Computed values

gaseous AlH2(NEt2), name: (diethylamido)dihydridoaluminium
functional: PBE0-D3(BJ)//ωB97X-D3(BJ)
remark: not checked against measurements; the ion is at best metastable
electron affinity (adiabatic): 0.09 eV
vertical detachment energy of the anion: 0.69 eV

CoSi2 [Fm-3m], sulfur-on-silicon substitution
functional: LAK + defect scattering theory
remark: not checked against measurements
Δρ_0/c in the dilute limit: 2.61 μΩ cm per at.%

AlH(N(CH3)2)* → AlH* + N(CH3)2* on the Al-terminated Al3Ta(110) surface
functional: harmonic transition-state theory on RPBE//rev-vdW-DF2
log10 of the rate constant of the forward reaction in s⁻¹ at 200 °C: 2.7
log10 of the rate constant of the forward reaction in s⁻¹ at 300 °C: 4.5
log10 of the rate constant of the forward reaction in s⁻¹ at 400 °C: 5.8
log10 of the backward rate constant in site⁻¹ s⁻¹ at 300 °C and unit coverages: 8.5

W(110) (clean surface), reaction MoF6 → MoF5* + F* at a full inhibitor layer of butanethiol (bound by BuSH → C4H9* + S* + ½ H2; 2.7 per nm²), less one molecule per cell,, surface cell area 1.48 nm²
functional: optB88-vdW//r²SCAN+rVV10
remark: not checked against measurements; from a constrained structure, not a true saddle
transition-state energy referenced to the reactants at infinite separation: -3.20 eV
change in transition-state energy on inhibition, inhibited minus uninhibited, most favourable site on each surface: -0.49 eV

the aqueous cleavage of the Sn-O bond of Sn(OH)3-OIn(OH)2(H2O) (a cluster model of an oxide of In, Ga, Zn or Sn, such as IGZO or ITO) by HF2⁻, 3 further explicit waters, etchant at 1 mol/L, a path on which the metal first binds the new group
functional: ωB97M-V/SMD//B3LYP-D4
remark: this method missed its lab check; the change with temperature is unreliable; the metal has fewer neighbors than in many solids, so may react far more easily than its film; the metal may hold too few waters; ωB97M-V's barriers on metals are below measured ones; forms with a further bridge, which can be much lower, were left out
free energy of activation ΔG_act (80 °C, max. rise from reactants or any prior minimum): 54.7 kJ/mol
log10 k (Eyring, per bond, k in s⁻¹, 80 °C, 1 M etchant): 4.8

unpassivated a-HfO2 surface, reaction SiMe3(NMe2) → SiMe3* + NMe2* (dissociative adsorption), cell area 1.19 nm²
functional: r²SCAN+rVV10
remark: one patch of a glass that a learned potential made
ZPE contribution to E_a (from the adsorbed state): -0.03 eV
zero-point energy correction to the transition-state energy relative to the separated reactants: -0.03 eV
ΔE_ZPE for reactant adsorption before reaction: 0.00 eV
zero-point correction to the reaction energy (from the separated reactants to the product): 0.00 eV

2×1-reconstructed clean Si(001), reaction P(SiH3)3(g) → P(SiH3)2* + SiH3* (dissociative adsorption; the two halves go to the two atoms of one dimer) at whichever two nearby dimer atoms give the lowest path (bare Si and bare Si), 2.36 nm² supercell
functional: HSE06-D3(BJ)//r²SCAN+rVV10
remark: r2SCAN+rVV10 missed its lab check on barriers; a lower path may exist
energy barrier measured from the adsorbed state: 0.50 eV
apparent barrier referenced to separated reactants: -1.63 eV
activation energy of the reverse reaction: 1.39 eV

reaction Mo((CH3)3CN)(N(CH3)2)* → Mo(N(CH3)2)* + (CH3)3CN* on Si-terminated Mo3Si(110)
functional: r²SCAN+rVV10//rev-vdW-DF2
remark: the same calculation in rev-vdW-DF2 missed its lab check; the barrier may be too low, as DFT didn't follow the whole path
E_a from the adsorbed reactant: 1.07 eV